a free-standing (100) film of 2 cation layers cut from monoclinic (P21/c) HfO2, bare by r²SCAN+rVV10 (remark: not checked against measurements) => mean surface M–(μ_2-O) bond distance 1.95 angstrom, average Bader charge of 2-fold coordinated surface O -1.20 e, mean surface M–(μ_4-O) bond distance 2.20 angstrom, average Bader charge of 4-fold coordinated surface O -1.35 e
decomposition of adsorbed Ru(acac)3 to adsorbed Ru(acac)2 and adsorbed acetylacetonate on the ruthenium (0001) surface precovered with 7.5 hydrogen atoms per square nanometer, 1.59 nm² cell, acac: acetylacetonate by rev-vdW-DF2 (remark: DFT didn't follow the whole path) => length of the breaking Ru-O bond in the transition state 2.09 angstrom, imaginary frequency of the transition state (magnitude, rigid slab) 11 1/cm, net QTAIM charge on the adsorbate in the transition state -1.19 e, ZPE(TS) − ZPE(reactant state) -0.01 eV
β-Si3N4(0001) covered with NH2 (6.0 nm⁻²) and NH (6.0 nm⁻²), band of the antisymmetric C-H stretch of CH3 bonded to C (2 modes per cell) at the reacting site after the step N-H* + Si(nPr)Cl3 → N-Si(nPr)Cl2* + HCl, lateral cell size 1.5 nm² by rev-vdW-DF2 (remark: not checked against measurements; the product may have lower forms) => integrated IR absorption intensity per cell, polarised along the surface normal 25 km/mol
c-Si (Fd-3m) at a substitutional Al doping level of 3.9×10²⁰ cm⁻³ (atomic fraction 0.781%), ordered array of charge-neutral dopants, undoped r2SCAN cell parameters, dopant point group -43m by DFT (r2SCAN) (remark: not checked against measurements) => average Al nearest-neighbor distance 2.415 angstrom, off-centre displacement of aluminum 0.00 angstrom, average nearest-neighbor distance of the replaced atom in the undoped crystal 2.357 angstrom
aqueous oxidation of the Si-Si bond of Si(AsH2)(SiH3)(OH)-SiH3 (a cluster model of silicon with arsenic) by HO2⁻, extra explicit H2O: 3, etchant: 1 mol/L, reaction type: multistep oxidation by PBE0-D3(BJ)/SMD//B3LYP-D4 (remark: this method missed its lab check) => free energy of the pre-reaction complex with respect to the isolated reactants at 25 °C -16.8 kJ/mol, ΔG‡(TS1) vs. separated reactants (Si–O formation, 25 °C) 25.4 kJ/mol, Gibbs free energy of the intermediate (adduct) relative to the separated reactants at 25 °C -1.0 kJ/mol, Gibbs free energy of TS2 (Si–O formation, Si–Si and O–O cleavage, H transfer) relative to the separated reactants at 25 °C 13.9 kJ/mol, ΔG_PC relative to isolated reactants (T = 25 °C) -513.4 kJ/mol
gas-phase ion-pair formation e⁻ + GeH3(OtBu) → GeH2(OtBu)⁺ + H⁻ + e⁻ by PBE0-D3(BJ)//ωB97X-D3(BJ) (remark: not checked against measurements) => thermochemical reaction threshold ΔE(0 K) 9.75 eV
S vacancy near the interface of amorphous HfO2 on one-layer WS2, distance 1.5 Å from interface 2 into the WS2 monolayer, site bonded to 3 W atoms by TASK (remark: one site in one model; shallow levels aren't counted) => stable charge q (E_F at the ML WS2 VBM) 0.00 e, ground-state defect charge q with ε_F at the monolayer WS2 conduction-band minimum -1 e
zinc blende ZnO doped with 50% Mg on the cation sites, stress-free, Zn24Mg24O48 SQS supercell, one configuration by DFT (PBEsol) (remark: not checked against measurements) => energy referenced to the wurtzite polymorph 32.9 meV per formula unit
one Sr atom on free-standing graphene with a divacancy whose 4 rim atoms each carry one H, at its deepest site by r²SCAN+rVV10 => out-of-plane distance from the centre plane of the sheet 1.60 angstrom, Bader charge of Sr 1.52 e, Hirshfeld atomic spin moment, Sr 0.00 μB, spin moment of the whole cell (N↑ − N↓) 0 μB, shortest Sr–C distance d_min 2.70 angstrom
a bilayer of α-In2Se3 (fourfold side down) on α-In2Se3 (fourfold side up) sliding from AcBbA BcCaB to AcBbA CaAbC stacking, at -4% biaxial strain, sites lettered from the bottom, anions in capitals by r²SCAN+rVV10 (remark: not checked against measurements; a layer's own planes slip at some shifts, so it may keep its form only by symmetry) => lattice parameter fixed to that of the isolated monolayer at the same strain 3.867 angstrom, change in the electrostatic potential step (top vacuum minus bottom vacuum) 16.5 mV, out-of-plane 2D switchable polarisation (magnitude of ΔP_z/2) 0.073 pC/m, interlayer adhesion energy 15.64 meV/Å², peak interlayer shear stress τ_max 255 MPa
gaseous Mn(OH)⁻, anion of: hydroxomanganese by ωB97M-V//ωB97X-D3(BJ) => multiplicity of the electronic ground state 6
perovskite NaTaO3, (001) film at 0% biaxial strain, space group Pnma, pseudocubic axes a ≤ b by r²SCAN+rVV10 (remark: not checked against measurements) => unit cell parameter a 3.867 angstrom, cell parameter along the b axis 3.867 angstrom, lattice parameter c 3.866 angstrom, V_f.u. 57.81 Å³, average M–X–M angle between connected octahedra 155.3 deg, largest departure of a unit-cell angle from 90° 0.8 deg
a Si dangling bond (backed by three O) with Al in place of the Si near the interface of SiO2 on Si(001), 3.1 Å into the amorphous SiO2 from interface 1 by DFT (r2SCAN) (remark: one site in one model; shallow levels aren't counted) => thermodynamically stable charge state across the entire band gap of Si 0.00 e
amorphous oxide with a metal composition of In:Ga:Zn = 2:1:2, In atom (bonded to 5 O at 2.05 to 2.17 Å), quenched structure 3, no defects by r²SCAN with semicore states (remark: such values missed their lab check, which had only other elements; a learned potential made the glass; the sign means little, as η is near 1) => C_Q (e²qQ/h) of ¹¹⁵In -136 MHz
amorphous Al2O3 surface bearing 7.2 OH groups per nm², reaction O-H* + WF6 → O-WF5* + HF at a full inhibitor layer of bis(dimethylamino)dimethylsilane (bound by SiMe2(NMe2)2 + H* → SiC4H12N* + C2H7N; 1.8 per nm²), supercell area 1.11 nm², p_gas = 10 Pa by transition-state theory on optB88-vdW//r²SCAN+rVV10 (remark: not checked against measurements; from a constrained structure, not a true saddle; one patch of a glass that a learned potential made; the slab has a lower form; the top may be a constrained point on the way into the layer; with estimated vibrations) => log10(r_net / s⁻¹) per site at 250 °C, competing reactions neglected -1.8, log10(r_net / s⁻¹) per site at 400 °C, competing reactions neglected -1.3, log10(r_net / s⁻¹) per site at 550 °C, competing reactions neglected -0.9
Cu atom adsorbed on the Al/Cu-terminated C2/m-CuAl(20-1) surface, ideal cut, cell with β = 125° by RPBE + transition-state theory with r²SCAN vibrations (remark: the same calculation in r2SCAN missed its lab check on pure metals' adatoms; a lower form of the defect may exist; another, rearranged cut of this plane is lower; this ideal face wouldn't be stable in equilibrium) => base-10 logarithm of the defect diffusion coefficient (cm²/s) parallel to [0-10] at 300 °C -9.7